optB88-vdW//rev-vdW-DF2 gives the reaction Ru(hfac)2(CO)2* → Ru(hfac)2(CO)* + CO* on Ru(0001) precovered with 5.0 O per nm² (1.59 nm² cell, hfac: hexafluoroacetylacetonate) (remark: the same calculation in rev-vdW-DF2 missed its lab check on clean surfaces' barriers; any barrier to entering the layer is left out) an energy of the transition state relative to the gas-phase reactant of -2.22 eV.
RPBE//rev-vdW-DF2 predicts that HCOOH* → COOH* + H* on Rh(211) precovered with 5.6 Cl/nm² (slab cell with a surface area of 1.07 nm²) (remark: the barrier may be too high, as the path starts above the reactants' lowest state; any barrier to entering the layer is left out) has an energy of the transition state relative to the gas-phase reactant of 0.98 eV.
optB88-vdW//rev-vdW-DF2 gives the reaction chd* → cyclo[CH2CHCHCHCHCH]* + H* on Mo(110) precovered with 1.7 PhEt per nm² (1.75 nm² cell, PhEt: ethylbenzene, chd: 1,3-cyclohexadiene) (remark: the same calculation in rev-vdW-DF2 missed its lab check on clean surfaces' barriers; the layer rearranges into a higher form than its reference, and a lower one may exist; the search may have missed a lower arrangement of the layer; any barrier to entering the layer is left out) an energy of the transition state relative to the gas-phase reactant of -1.80 eV.
RPBE//rev-vdW-DF2 predicts that HCOOH(ads) → CHOH(ads) + O(ads) on Me-amd-precovered (2.5 nm⁻²) Ir(111) (1.61 nm² cell, Me-amd: N,N'-dimethylacetamidinate) (remark: any barrier to entering the layer is left out) has an energy of the transition state relative to the gas-phase reactant of 1.42 eV.